- α-cristobalite SiO2(101) with 4.9 Si-H per nm², recoil ejection of O from the surface, kick along the outward normal to the O atom, which has 2 O-Si bonds to the surface and lies 1.34 Å below the highest atom, 1.63 nm² cell at 0 K, one trajectory after a recoil of 12.53 eV: r2SCAN molecular dynamics gain in potential energy (at 4.49 fs) 1.79 eV, gain in potential energy (at 9.61 fs) 5.07 eV, gain in potential energy (at 15 fs) 7.53 eV, gain in potential energy (at 23.51 fs) 9.38 eV, gain in potential energy (at 34.95 fs) 9.99 eV, gain in potential energy (at 51.24 fs) 10.54 eV
- clean (111) surface of platinum, one impact of a neutral 6.8 eV Xe atom, impact at 45° to the surface normal on a slab at 0 K, incoming line at perpendicular distances of 0.94 and 1.90 Å from two uppermost Pt atoms, depth positive below the highest host atom and negative above: r2SCAN molecular dynamics (remark: one trajectory, not a mean) gain in potential energy (at 1.3 fs) -0.07 eV, gain in potential energy (at 24 fs) -0.11 eV, gain in potential energy (at 44.4 fs) -0.12 eV, gain in potential energy (at 64.8 fs) -0.02 eV, gain in potential energy (at 85.7 fs) 0.75 eV, gain in potential energy (at 103.9 fs) 1.71 eV
- clean Si(100)-p(2×2) (buckled dimers) + 3.4 HCl/nm², recoil ejection of Cl from the surface, one trajectory with 5.032 eV imparted along the outward normal to the topmost atom, Cl, held to the surface by 1 Cl-Si bond, 1.18 nm² surface cell at 0 K: r2SCAN molecular dynamics gain in potential energy (at 10.18 fs) 0.92 eV, gain in potential energy (at 22.54 fs) 2.10 eV, gain in potential energy (at 37.94 fs) 3.12 eV, gain in potential energy (at 55.54 fs) 3.81 eV, gain in potential energy (at 79.74 fs) 4.12 eV, gain in potential energy (at 108.34 fs) 4.20 eV
- Cl/Cu(110) at a coverage of 8.4 atoms/nm², recoil ejection of Cl from the surface, 0.72 nm² slab at 0 K, outermost Cl with 2 bonds to substrate Cu, launched at 4.011 eV along the outward normal, single run: r2SCAN molecular dynamics gain in potential energy (at 13.13 fs) 0.90 eV, gain in potential energy (at 24.88 fs) 1.76 eV, gain in potential energy (at 42.28 fs) 2.51 eV, gain in potential energy (at 64.49 fs) 3.01 eV
- C(0001) (graphite), one impact of a neutral 14 eV Ar atom, impact at 60° to the surface normal on a slab at 0 K, incoming line at perpendicular distances of 1.79 and 1.37 Å from two uppermost C atoms, depth positive below the highest host atom and negative above: r2SCAN molecular dynamics (remark: one trajectory, not a mean) gain in potential energy (at 1.3 fs) -0.03 eV, gain in potential energy (at 9.2 fs) 0.02 eV, gain in potential energy (at 17.1 fs) 0.20 eV, gain in potential energy (at 25.1 fs) 0.64 eV, gain in potential energy (at 33.3 fs) 1.61 eV, gain in potential energy (at 42 fs) 2.66 eV
- β-Si3N4(0001) with 6.0 F and 6.0 NH per nm², recoil ejection of NH from the surface, kick 50° from the outward normal at a random open azimuth to the group NH as a whole, which has 2 N-Si bonds to the surface and whose N lies 1.32 Å below the highest atom, 1.50 nm² cell at 0 K, one trajectory after a recoil of 11.63 eV: r2SCAN molecular dynamics gain in potential energy (at 7.16 fs) 4.75 eV, gain in potential energy (at 19.71 fs) 8.39 eV, gain in potential energy (at 43.71 fs) 8.30 eV, gain in potential energy (at 64.84 fs) 8.48 eV, gain in potential energy (at 80.56 fs) 8.63 eV, gain in potential energy (at 94.06 fs) 8.39 eV
- clean (110) surface of tungsten, one impact of a neutral 5 eV H atom, normal incidence, aimed 0.1 Å from the topmost W atom, impact parameters 0.10 Å to top-layer W and 1.48 Å to W lying 2.1 Å below the top, slab temperature 0 K, depth measured from the topmost host atom (negative above it): r2SCAN molecular dynamics (remark: one trajectory, not a mean; leaves out the loss to the electrons, which may be larger) gain in potential energy (at 0.3 fs) -0.41 eV, gain in potential energy (at 2.2 fs) -1.64 eV, gain in potential energy (at 3.9 fs) -2.11 eV, gain in potential energy (at 5.9 fs) 5.02 eV, gain in potential energy (at 6.8 fs) 1.29 eV, gain in potential energy (at 8.7 fs) -2.23 eV
- fluorinated monoclinic HfO2(001), with 7.6 bridging F per nm², recoil ejection of O from the surface, O sitting 0.21 Å below the top atom, 2-fold coordinated to substrate Hf, one run after a 10.74 eV kick straight out along the normal, lateral cell area 1.06 nm², 0 K: r2SCAN molecular dynamics gain in potential energy (at 65.53 fs) 9.64 eV
- Si0.5Ge0.5(100)-(2×1), with one H on each dimer atom, recoil ejection of GeH from the surface, kick along the outward normal to the group GeH as a whole, which has 1 Ge-Ge and 2 Ge-Si bonds to the surface and whose Ge lies 1.46 Å below the highest atom, 1.22 nm² cell at 0 K, one trajectory after a recoil of 9.53 eV: r2SCAN molecular dynamics gain in potential energy (at 112.58 fs) 6.86 eV, gain in potential energy (at 140.42 fs) 6.70 eV, gain in potential energy (at 174.02 fs) 6.92 eV